Zn2GeSiN4 [#121], neutral V_Si, 40 atoms per supercell, pure elements as reference
functional: HSE06
formation enthalpy: 10.92 eV

LiAg3I4 [#121], neutral I_i, 32 atoms per supercell, pure elements as reference
functional: r2SCAN
remark: doubtful
formation enthalpy: 1.09 eV

GaAl6P3As4 [#2], neutral Ga_As (next to 4 Al and 2 Ga), 28 atoms per supercell, pure elements as reference
functional: r2SCAN
formation enthalpy: 0.78 eV

Mg4PdAg2 [#166], neutral Mg_Pd, 28 atoms per supercell, pure elements as reference
functional: rev-vdW-DF2
remark: doubtful: it includes the strain energy of another functional's geometry
formation enthalpy: 1.55 eV

SnGe6Si9 [#6], neutral H_i, 32 atoms per supercell, pure elements as reference
functional: r²SCAN+SOC
remark: doubtful: it includes the strain energy of another functional's geometry
formation enthalpy: 1.62 eV

iron(II) diphosphate (Fe2P2O7) [#14], neutral O_i, 44 atoms per supercell, pure elements as reference
functional: PBEsol
formation enthalpy: -0.69 eV

ScInS3, neutral Sc vacancy in a sheet, 20-atom cell, from the pure elements
functional: BLYP
remark: doubtful: the cell, or its vacuum, may be too small for this result
formation enthalpy: 7.12 eV

Sc2GeTe [R-3m], neutral Sc-on-Ge antisite, 28-atom cell, from the pure elements
functional: r²SCAN+rVV10
formation enthalpy: 4.50 eV

B6PAs3Sb2 [#156], neutral V_As (site 3 of 3), 48 atoms per supercell, pure elements as reference
functional: HSE06
remark: doubtful: it includes the strain energy of another functional's geometry
formation enthalpy: 5.88 eV

Ru2Ni3CuAl6 [#99], neutral Ni_Cu, 48 atoms per supercell, pure elements as reference
functional: PET-OMat-S (machine-learned potential)
formation enthalpy: -0.80 eV

WNi7 [#187], neutral V_Ni (site 1 of 3), W-rich limit, 24-atom supercell
functional: r²SCAN+SOC
remark: doubtful: it includes the strain energy of another functional's geometry
formation enthalpy: 1.36 eV

Ti8C3N2 [#12], neutral C_N, 26 atoms per supercell, pure elements as reference
functional: LDA
remark: doubtful: it includes the strain energy of another functional's geometry
formation enthalpy: 2.71 eV

CdHgZn2Te4 [#38], neutral V_Te (next to 1 Cd, 1 Hg and 2 Zn), 32 atoms per supercell, pure elements as reference
functional: r²SCAN+rVV10
formation enthalpy: 2.00 eV

RbLi2YCl6 [#148], neutral V_Cl, 40 atoms per supercell, pure elements as reference
functional: PBEsol
formation enthalpy: 4.50 eV

La2Ni3AgSi4 [#115], neutral Ag_La, 30 atoms per supercell, pure elements as reference
functional: PBEsol
formation enthalpy: 4.03 eV

Ba3SrMg8 [#160], neutral V_Sr, 48 atoms per supercell, pure elements as reference
functional: HSE06
remark: doubtful: it includes the strain energy of another functional's geometry
formation enthalpy: 1.47 eV

HfV2Ga4 [#139], neutral Vac_Ga, 28 atoms per supercell, pure elements as reference
functional: HSE06
remark: doubtful: it includes the strain energy of another functional's geometry
formation enthalpy: 2.47 eV

Hf2TiTaN [#123], neutral Ti_Ta, 30 atoms per supercell, pure elements as reference
functional: r²SCAN+SOC
formation enthalpy: -0.13 eV

Mo4SSe4Te3 [#8], neutral S_Mo (next to 2 Se and 4 Te), 24 atoms per supercell, pure elements as reference
functional: MACE-MPA-0 (machine-learned potential)
remark: doubtful: it includes the strain energy of another functional's geometry
formation enthalpy: 3.12 eV

Ge7Si2C3 [#8], neutral V_C (site 3 of 3), 36 atoms per supercell, pure elements as reference
functional: r²SCAN+SOC
remark: doubtful: it includes the strain energy of another functional's geometry
formation enthalpy: -0.35 eV

Zr3Pt2PdZn3 [P31m], neutral N interstitial, 27-atom cell, from the pure elements
functional: PBEsol
formation enthalpy: -0.65 eV

Cu2SnS2Se [#8], neutral V_Sn, 36 atoms per supercell, pure elements as reference
functional: SOGGA
formation enthalpy: 1.91 eV

Ag4GaSn [#12], neutral B_i, 24 atoms per supercell, pure elements as reference
functional: PBEsol
formation enthalpy: 1.78 eV

Ba6In2O [#14], neutral N_i, 36 atoms per supercell, pure elements as reference
functional: r2SCAN
formation enthalpy: -2.13 eV